formula  space group  system  functional  remark  result
Sr2Cu  Pnnm  -  HSE  -  theoretical band gap E$_{g}$ 0.0 eV
RbIBr2  P63/mmc  -  SevenNet-l3i5 (machine-learned potential)  -  V/N 56 A^3/atom
monoclinic In$_{3}$PAsSb  Cm, no. 8  -  SOGGA  -  V/N 29 A^3/atom
In2Al2P3Sb  Pmm2  -  r²SCAN  -  V/N 25 A^3/atom
monoclinic Hg$_{3}$STe$_{2}$  C2, no. 5  -  r²SCAN  -  m$_{h}$* (harmonic average over directions) 0.713 mₑ
Cu2CdGeSe3Te  Cm  +1% uniaxial strain along [010]  evGW@r2SCAN  doubtful: the step to a band edge, which was taken from another method's bands, may not hold here  theoretical band gap E$_{g}$ 0.2 eV
NaRhTe2  P-3m1  -  GGA-PBEsol  -  formation energy per atom -0.6 eV per atom
ScTiP2  R-3m  -  HSE  -  V/N 17 A^3/atom